[r²SCAN+rVV10] Cs6PbSe4 (P6_3mc): electric field gradient (EFG) Vzz at lead nuclei = -4.47 ×10²¹ V/m², (Vxx − Vyy)/Vzz at the Pb site = 0.00